Computed values

According to GGA-PBEsol, Bi$_{3}$Ba$_{2}$ [No. 71] (r2SCAN structure, axes a < b < c) (remark: without dispersion, so weakly bound layers or chains may lie too far apart) has a ballistic conductance per area (across the (001) plane) of 0.0786 ×10¹⁵ S/m², a ballistic conductance per area (across the (100) plane) of 0.214 ×10¹⁵ S/m², a ballistic conductance per area (across the (010) plane) of 0.449 ×10¹⁵ S/m², a ballistic conductance per area (across the (110) plane) of 0.310 ×10¹⁵ S/m², a ballistic conductance per area (across the (101) plane) of 0.201 ×10¹⁵ S/m² and a ballistic conductance per area (across the (011) plane) of 0.363 ×10¹⁵ S/m².

According to ωB97M-V/SMD//B3LYP-D4, the reaction in which aqueous F⁻ cleaves the Ge-H bond of GeF$_{3}$-H (3 further explicit waters, etchant at 1 mol/L, associative path) (remark: this method missed its lab check) has a Gibbs energy of the reactant complex relative to the separated reactants (25 °C) of 32.9 kJ/mol, a Gibbs energy of the intermediate relative to the separated reactants (adduct, 25 °C) of -16.1 kJ/mol, a Gibbs energy of the second transition state relative to the separated reactants (Ge-F forms, Ge-H breaks and 3 H transfers, 25 °C) of 70.8 kJ/mol and a Gibbs energy of the product complex relative to the separated reactants (25 °C) of -58.0 kJ/mol.